DFT results

At the TM level, the (110) facet of tetragonal Ba3O2 [I41md] (10.9 Å film) shows a work function of 2.1 eV.
According to HSE12, the (010) facet of monoclinic Y6C2PS3 [C2/m] (5.6 Å film) (remark: doubtful) has a work function of 2.6 eV.
According to GGA-PBEsol, the (010) surface of La5Sn2Ge [Pbam] (12.7 Å film) has a work function of 2.8 eV.
At the LDA level, the (100) facet of tetragonal YbRu2Ge2 [I4/mmm] (4.2 Å film) shows a work function of 4.6 eV.
At the r2SCAN+SOC level, the (11-20) facet of trigonal HfTi3C2As2 [P3m1] (4.8 Å film) shows a work function of 4.0 eV.
At the r²SCAN level, the (110) surface of NbCoNiAl [F-43m] (6.3 Å film) shows a work function of 4.4 eV.
According to r²SCAN, the (11-20) facet of rhombohedral Hf6NO [R-3] (11.0 Å film) has a work function of 3.4 eV.
At the optB88-vdW level, the (110) facet of tetragonal Sr4Ca3 [I4/mmm] (9.7 Å film) (remark: doubtful) shows a work function of 2.6 eV.
At the HSE level, the (100) surface of Co2B [I4/mcm] (7.4 Å film) (remark: doubtful) shows a work function of 3.5 eV.
According to HSE, the (100) surface of Ba3In2Ge2 [Immm] (11.2 Å film) has a work function of 3.2 eV.
According to GGA-PBEsol, a sheet of NbPtSe2Te2 (remark: doubtful) has a work function of 4.4 eV.
According to GGA-PBEsol, the (111) facet of cubic Y2Ni6B [Fm-3m] (8.9 Å film) has a work function of 3.8 eV.
According to r²SCAN, the (001) surface of ScTi2Sb [Cmcm] (8.0 Å film) has a work function of 3.9 eV.
At the LDA level, the (110) surface of Ir5CuAl4 [P4/mmm] (6.3 Å film) shows a work function of 5.2 eV.
At the GGA-PBEsol level, a (001)-oriented slab of ZnWO4 (zinc tungsten oxide) (about 8 Å thick ({101} on the underlying tetragonal axes), with Se for the outermost O) shows a work function of 5.7 eV.
At the GGA-PBEsol level, the (010) surface of Ta2NiGe [P21/m] (7.2 Å film) shows a work function of 4.4 eV.
According to r²SCAN, a neutral phosphorus vacancy in a sheet of AsP (32-atom cell) (remark: doubtful: a missing or small moment may come from starting with too little spin, or none) has a work function of 5.5 eV.
At the GGA-PBEsol level, the (110) surface of Sc5Pd4Al [P4/mmm] (7.0 Å film) shows a work function of 3.8 eV.
According to r²SCAN, a (110)-oriented slab of ScIrGa2 (about 8 Å thick (on the ordered crystal's own axes), with Y for the outermost Sc) has a work function of 3.0 eV.
At the r²SCAN level, the (0001) facet of hexagonal MgGa2 [P63/mmc] (10.2 Å film) shows a work function of 4.6 eV.
At the r²SCAN level, a (110)-oriented slab of Ba2ZnIn (about 14 Å thick, with Ca for the outermost Ba) shows a work function of 3.2 eV.
At the HSE level, the (11-20) facet of trigonal Sc2C (discandium carbide) [P-3m1] (6.6 Å film) shows a work function of 3.0 eV.
According to optB88-vdW, the (100) facet of orthorhombic TiCo [Pnma] (10.4 Å film) has a work function of 3.1 eV.
According to BLYP, the (100) facet of tetragonal LaCuCoP2 [I-4m2] (5.9 Å film) has a work function of 3.3 eV.